Calculated properties

DFT (r2SCAN) gives a mercury substitutional on copper (Hg_{Cu}) in stannite copper cadmium tin sulfide [I-42m, #121] (1/8 substitution) a unit-cell edge length a of 5.645 Å, a lattice parameter c of 11.01 Å, a mean dopant–neighbour distance over the 4 closest atoms of 2.563 Å and a volume change per atom of 3.450 %.
DFT (r2SCAN) gives AlAu3Y2Zn4 [P-4m2, #115] a unit-cell edge length a of 3.993 Å and a lattice parameter c of 11.81 Å.
r2SCAN+SOC gives a (1 1 0)-oriented surface of B2Pt5 [C2/c, #15] (9.0 Å thick) a computed band-gap energy of 0.0 eV.
When Ni3C (hexagonal, R-3c) is measured, the formation enthalpy is 0.0933 eV/atom (298 K). DFT (LDA) gives nickel carbide [R-3c, #167] (remark: doubtful: it includes the strain energy of another functional's geometry) a formation energy per atom of 0.0 eV atom⁻¹.
DFT (PBEsol) predicts that a (1 1 0)-oriented surface of MoNTi [I4_1md, #109] (4.4 Å thick) has a density of states within about 0.2 eV of the Fermi energy of 1.020 states/eV per atom.
PBEsol+D3(BJ) gives a tellurium substitutional on sulfur (Te_{S}) (5-fold site) in S3SnSr [Cmcm, #63] (1/18 substitution) a computed HOMO-LUMO gap of 0.158 eV.
GAM predicts that the (11-20) surface of LuTlS2 [R-3m] (7.7 Å film) has an EA of 3.0 eV.
DFT (r2SCAN) predicts that neutral antisite iron on the palladium sublattice (Fe_{Pd}) in FePd3 [P6_3/mmc, #194] (24-atom host supercell) has an average displacement of first-nearest-neighbor atoms away from the defect site of -0.035 Å and a largest atomic shift in the host crystal of 0.051 Å.